Simulation summary

| Formula | Case | Theory | Remark | E_ads for reactive adsorption from the gas phase (negative if exothermic) [eV] |
|---|---|---|---|---|
| adsorbed SiHCl3 on hydroxylated bixbyite-type Y2O3(111), 3.1 bridging OH/nm² | coverage 0.52 per nm², reacted: split into SiHCl2 (on O) and Cl (on Y), 1 Si-Cl bond opened | ωB97M-V//r²SCAN+rVV10 | not checked against measurements; other products may be lower | -3.62 |
| SiH2 on the fully Si–H terminated Si(111) surface | coverage 0.87 per nm², reacted: SiH3 (with H from the surface, on Si) | rev-vdW-DF2//r²SCAN+rVV10 | not checked against measurements | -2.77 |
| acetic acid adsorbed on hydroxylated bixbyite In2O3(111), with 3.4 bridging OH per nm² | coverage 0.56 per nm², reacted: split into C2H3O2 (on In) and H (on O), 1 O-H bond opened | RPBE-D3//r²SCAN+rVV10 | not checked against measurements; other products may be lower | -1.32 |
| SiCl4(ads) on clean Rh(111) | coverage 1.01 per nm², reacted: split into SiCl3 (on Rh) and Cl (on Rh), 1 Si-Cl bond opened | r²SCAN+rVV10 | this method missed its lab check; other products may be lower | -2.81 |
| HfCl4 on an initially clean, non-crystalline HfO2 surface | coverage 0.84 per nm², reacted: split into HfCl3 (on Hf and O) and Cl (on Hf), 1 Hf-Cl bond opened | HSE06-D3//r²SCAN+rVV10 | not checked against measurements; one small patch, and a learned potential made the glass; other products may be lower | -4.26 |
| SiH2(NMe2)2 adsorbed on bare Co(0001) | coverage 1.19 per nm², reacted: split into SiC4H13N2 (on Co) and H (on Co), 1 Si-H bond opened | vdW-DF2 | the same calculation in r2SCAN+rVV10 missed its lab check; other products may be lower | -1.21 |
| HNEtMe adsorbed on α-quartz SiO2(0001) with 9.7 geminal silanols per nm² | coverage 0.70 per nm², reacted: C3H10N (with H from the surface, unbound) | RPBE-D3//r²SCAN+rVV10 | the same calculation in r2SCAN+rVV10 missed its lab check; other products may be lower | -0.84 |
| ZnEt2 adsorbed on Si0.5Ge0.5(100), with OH on each dimer's Si and H on its Ge, on alternate sides of the row | coverage 0.82 per nm², reacted: split into ZnC2H5 (on Ge and O) and C2H5 (on Si), 1 Zn-C bond opened | r²SCAN+rVV10 | not checked against measurements; one random arrangement of the alloy; other products may be lower | -1.40 |
| AlMeCl2 adsorbed on bare RuAl(110) | coverage 1.00 per nm², reacted: split into AlCH3Cl (on Ru) and Cl (on Al and Ru), 1 Al-Cl bond opened | rev-vdW-DF2 | the same calculation in r2SCAN+rVV10 missed its lab check; counts from the monomer, though the vapour can be largely dimers; other products may be lower | -2.31 |
| HCOOH on unpassivated MgO(100) | coverage 0.71 per nm², reacted: split into CHO2 (on Mg) and H (on O), 1 O-H bond opened | ωB97M-V//r²SCAN+rVV10 | other products may be lower | -1.59 |
| SnI4(ads) on clean Cu(111) | coverage 1.14 per nm², reacted: split into SnI2 (on Cu) and 2 × I (on Cu), 2 I-Sn bonds opened | r²SCAN+rVV10 in VASP | this method missed its lab check | -5.37 |
| W(CO)6 on the bare CoSi2(111) surface, terminated by a complete Si-Co-Si trilayer | coverage 0.91 per nm², reacted: split into WC5O5 (on Co and Si) and CO (on Co), 1 W-C bond opened | vdW-DF2 | not checked against measurements; other products may be lower | -0.70 |